Computed values

NiCoFe (I4mm), Ga-for-Fe substitution (Ga_Fe), on 1 of 9 sublattice sites
functional: GGA-PBE
density of states within about 0.4 eV of the Fermi level: 1.074 states/eV per atom
spin polarisation near the Fermi level: -59.21 %
net spin moment of the cell: 40.42 μB
largest spin moment on one atom: 2.598 μB

Ti2CN (R-3m), P substituting for C, 1 in 7
functional: GGA-PBEsol
density of states within about 0.4 eV of the Fermi level: 0.330 states/eV per atom

HfAl (P4/mmm), Nb substituting for Hf, 6.25% Nb
functional: LAK
density of states within about 0.4 eV of the Fermi level: 0.600 states/eV per atom